{"formula": "alpha-cristobalite SiO2 (101) surface carrying 4.9 × 10¹⁴ single silanols/cm²", "case": "band of the umbrella of CH3 bonded to O (2 modes per cell) at the reacting site after the step O-Hf(OMe)3* + H2S → O-Hf(OMe)2(SH)* + MeOH (earlier: Hf(OMe)4 monomer binds at O-H and loses OMe as MeOH), simulation cell of 1.6 nm²", "xc": "r2SCAN+rVV10", "remark": "such values missed their lab check in r2SCAN+rVV10; the product may have lower forms", "intensity-weighted band centre (harmonic) [cm^-1]": 1472, "harmonic wavenumber ν̃ of the deuterated analogue (D instead of H) [cm^-1]": 1100}
{"formula": "aminated m-HfO2(001) (μ-NH2: 3.8 per nm², μ-OH: 3.8 per nm²)", "case": "recoil ejection of O from the surface, O sitting 2.63 Å below the top atom, 3-fold coordinated to substrate Hf, kicked straight out along the normal, lateral cell area 1.06 nm², 0 K", "xc": "r2SCAN meta-GGA", "mean length of its O-Hf bonds to the surface before the kick [angstrom]": 2.11, "pre-recoil Bader charge Q_B of the O that receives the kick [e]": -1.31, "average Bader charge on the bonded Hf neighbours prior to recoil [e]": 2.60}
{"formula": "ZrO2(001) (monoclinic, clean surface)", "case": "ordered monolayer of the carboxylic acid C11H5F17O2 (R-COOH → RCOO* + H*, R = 1H,1H,2H,2H-perfluorodecyl, H* on a surface anion)", "xc": "rev-vdW-DF2", "remark": "this kind of calculation missed its lab check; at one density or more, includes a rearrangement of the surface", "most stable coverage by energy per molecule (among 1.86, 2.48 and 3.73) [molecules/nm²]": 1.86}